Simulation summary

crystal  symmetry  system  method  remark  result  expt.
lanthanum zirconium silicide LaZr<sub>2</sub>Si<sub>2</sub>  Cmmm  -  r²SCAN  -  magnetic moment 0.00 μ_B/atom  -
anti-Ruddlesden-Popper Ca<sub>4</sub>Sb<sub>2</sub>O  -  -  r2SCAN+rVV10  -  averaged effective mass of the heavier carrier type (electron or hole) 0.47 m₀  -
half-Heusler ScPtSb  F-43m  -  r2SCAN+rVV10  -  theoretical Kane parameter E<sub>p</sub> for the transition across the lowest direct bandgap 6.15 eV; theoretical offset of the absorption edge above E<sub>g</sub> 0.42 eV  -
Er<sub>2</sub>OS<sub>2</sub>  P2<sub>1</sub>/c  -  HSE  4f levels left out  theoretical lowest direct bandgap 3.72 eV  -
IrGaSi  F-43m  wavelength: 532, thickness: 10  PBE, for the best-conducting or the mean polarisation  -  lowest plasmon energy ħω_p (highest-conductivity or averaged polarization) 19.51 eV  -
HgZn(SCN)4  I-4  -  DD-r2SCANH with spin-orbit coupling  -  E<sub>g</sub>^dir − E<sub>g</sub> (DD-r2SCANH) 0.32 eV  -
YPd<sub>2</sub>Al intermetallic  Fm-3m  -  GGA-PBEsol  -  mean atomic volume 17.5 A^3/atom  -
BaNbO<sub>2</sub>N  P4mm  -  GGA-PBEsol  -  theoretical energy gap 0.99 eV  BaNbO2N (perovskite, Pm-3m): band gap = 1.7 eV
AlSiTe  R-3m  -  r2SCAN+rVV10  -  mass density 3.73 g cm⁻³; energy above the convex hull of competing phases 1 meV atom⁻¹; cohesive energy E<sub>c</sub> 3.98 eV/atom  -
matlockite-type CaBrF  -  -  vdW-DF3-opt2  -  magnetic moment 0.00 μ_B/atom  -
thallium lead oxide Tl<sub>2</sub>Pb<sub>2</sub>O<sub>3</sub>  I2<sub>1</sub>3  -  r²SCAN  -  conduction-band effective mass 1.13 m₀  -
BaAg<sub>2</sub>MgV<sub>2</sub>O<sub>8</sub>  P-3  -  r²SCAN  -  mean atomic volume 13.5 A^3/atom  -